r2SCAN meta-GGA predicts that C trapped at a vacancy of N in TaN (P-62m) (C next to 5 Ta) has a shortest C-Ta distance of 2.07 Å and a distance of C from the nearest ideal N site (a vacated one) of 0.01 Å.